Calculated properties

## AlMe2(OiPr) adsorbed on bare Cu(100), coverage 0.99 per nm², intact
vdW-DF2 results
shortest Al(adsorbate)-Cu(surface) bond length: 2.77 Å

## Al(iPr-amd)Cl2 adsorbed on Al/Cu-terminated η2-CuAl(001) (axes b < c < a), iPr-amd: N,N'-diisopropylacetamidinate
rev-vdW-DF2 results
shortest adsorbate-to-substrate Al–Cu bond distance: 2.33 Å
shortest Al(adsorbate)–Al(surface) bond length: 3.01 Å
shortest adsorbate-to-substrate N–Al bond distance: 2.08 Å
shortest adsorbate-to-substrate Cl–Al bond distance: 2.38 Å
intramolecular Al–C bond length of the adsorbed species: 2.48 Å
max. C-C bond length (adsorbate): 1.53 Å

## Al(CH3CH(CH2)CH3)I2 adsorbed on Al/Cu-terminated θ-CuAl2(101)
rev-vdW-DF2 results
remark: some starts fell apart, so it may be short-lived
shortest adsorbate-to-substrate Al–Cu bond distance: 2.37 Å
shortest adsorbate-to-substrate I–Al bond distance: 2.71 Å
intramolecular Al–C bond length of the adsorbed species: 1.98 Å
max. C-C bond length (adsorbate): 1.54 Å
d_max(Al-I) within the adsorbate: 2.89 Å